Computed values

α-PbO2 phase of TiO2 with 2 bismuth in place of titanium and 1 oxygen vacancy per 12 formula units, most favorable arrangement found, no external stress by DFT (LDA) (remark: the same calculation in r2SCAN+rVV10 missed its lab check; the rutile cell is partly reconstructed; the rutile cell can't hold a distortion that may lower it; the α-PbO2-type cell is partly reconstructed; these methods wrongly put other TiO2 phases below rutile; the α-PbO2-type cell's phonons weren't tested) → relative phase energy E − E(rutile) -119.7 meV per formula unit
Sn single atom on pristine 1T-phase PtSe2 monolayer, free-standing, adsorbed state, relaxed by r2SCAN+rVV10 → Bader effective charge of Sn, positive for electron loss 0.77 e, atomic moment of tin by Hirshfeld analysis 0.00 μ_B, net magnetic moment (spin) 0 μ_B, d_min(Sn–Se) 2.77 Å